Within OFR2, Pt4NiGa (Cmmm, orthorhombic) (remark: doubtful: it includes the strain energy of another functional's geometry) is found to have a ΔEf of -0.33 eV atom⁻¹.

Within DFT-HSE06, Ba2TiRuO6 (Fm-3m) is found to have a ΔEf of -2.53 eV atom⁻¹.

Within PET-OMat-S (machine-learned potential), Ta4CrMn (Amm2) is found to have a ΔEf of -0.04 eV atom⁻¹.

V5InC2 (Immm, orthorhombic) was studied in r2SCAN+D3(BJ), where its ΔEf equals -0.37 eV atom⁻¹.

HfMnO4 (P2/c, monoclinic) was studied in DFT-HSE06 (remark: not the ground state), where its ΔEf equals -2.57 eV atom⁻¹.

In3AlSb4 (R3m, rhombohedral) was studied in DFT-r2SCAN, where its ΔEf equals -0.23 eV atom⁻¹.

Within DFT-HSE06, MgLa2Co2 (P4/mbm, tetragonal) (remark: doubtful: it includes the strain energy of another functional's geometry) is found to have a ΔEf of 0.26 eV atom⁻¹.

Within SevenNet-l3i5 (machine-learned potential), Pt3Pd3Ge2Si (P-6, hexagonal) is found to have a ΔEf of -0.57 eV atom⁻¹.